Simulation summary

We ran the study of a defect (r2SCAN+rVV10, along one configuration coordinate) on Ni on the Ga site (Ni_{Ga}) in AgGaTeS (Cc) and found that its full width at half-maximum (FWHM) of the defect-related PL band at room temperature is 0.22 eV and its defect Huang-Rhys factor S is 6.5.
When Mn on the Si site (Mn_{Si}) in pyrochlore Sc2Si2O7 is calculated with the study of a defect (r2SCAN, along one configuration coordinate), the full width at half-maximum (FWHM) of the defect-related PL band at room temperature is 0.64 eV and the defect Huang-Rhys factor S is 9.4.
We ran the study of a defect (r2SCAN, along one configuration coordinate) on Rb on Ba's site in BaTi4(PO4)6 (R-3) and found that its full width at half-maximum (FWHM) of the defect-related PL band at room temperature is 0.79 eV and its defect Huang-Rhys factor S is 15.3.
When Mn on the Sn site (Mn_{Sn}) in MgZnSn2As4 (I-4) is calculated with the study of a defect (r2SCAN+rVV10, along one configuration coordinate), the full width at half-maximum (FWHM) of the defect-related PL band at room temperature is 0.19 eV and the defect Huang-Rhys factor S is 5.2.
We ran the study of a defect (r2SCAN, along one configuration coordinate) on Fe on Si's site in 3C-SiC (F-43m) and found that its full width at half-maximum (FWHM) of the defect-related PL band at room temperature is 0.34 eV and its defect Huang-Rhys factor S is 2.9.
When As on the O site (As_{O}) in wolframite-type ScTaO4 (P2/c) is calculated with the study of a defect (r2SCAN, along one configuration coordinate), the full width at half-maximum (FWHM) of the defect-related PL band at room temperature is 0.61 eV and the defect Huang-Rhys factor S is 16.4.
We ran the study of a defect (r2SCAN, along one configuration coordinate) on Ti on the Ge site (Ti_{Ge}) in Mg2SnGeP4 (I-4) and found that its full width at half-maximum (FWHM) of the defect-related PL band at room temperature is 0.18 eV.
We ran the study of a defect (r2SCAN+rVV10, along one configuration coordinate) on Fe on the Sb site (Fe_{Sb}) in ScSb3Te6 (R-3m) and found that its full width at half-maximum (FWHM) of the defect-related PL band at room temperature is 0.16 eV.
We ran the study of a defect (r2SCAN, along one configuration coordinate) on Tc on the Ta site (Tc_{Ta}) in Li2TaNbO6 (R3) and found that its full width at half-maximum (FWHM) of the defect-related PL band at room temperature is 0.66 eV and its defect Huang-Rhys factor S is 11.0.
We ran the study of a defect (r2SCAN, along one configuration coordinate) on vanadium on the P site in Zn2GaPN4 (I-4) and found that its full width at half-maximum (FWHM) of the defect-related PL band at room temperature is 0.56 eV and its defect Huang-Rhys factor S is 6.4.
We ran the study of a defect (r2SCAN, along one configuration coordinate) on Zr on the W site (Zr_{W}) in WO3 (Pbcm) and found that its full width at half-maximum (FWHM) of the defect-related PL band at room temperature is 0.67 eV and its defect Huang-Rhys factor S is 19.5.
When C on the N site (C_{N}) in N3SO2F (Cc) is calculated with the study of a defect (r2SCAN+rVV10, along one configuration coordinate), the full width at half-maximum (FWHM) of the defect-related PL band at room temperature is 0.70 eV and the defect Huang-Rhys factor S is 6.1.
We ran the study of a defect (r2SCAN, along one configuration coordinate) on Lu on the Bi site (Lu_{Bi}) in Bi4O4Se3 (Amm2) and found that its full width at half-maximum (FWHM) of the defect-related PL band at room temperature is 0.43 eV and its defect Huang-Rhys factor S is 44.4.
We ran the study of a defect (r2SCAN, along one configuration coordinate) on Bi on the S site (Bi_{S}) in Mg3HgS4 (P-43m) and found that its full width at half-maximum (FWHM) of the defect-related PL band at room temperature is 0.40 eV and its defect Huang-Rhys factor S is 14.5.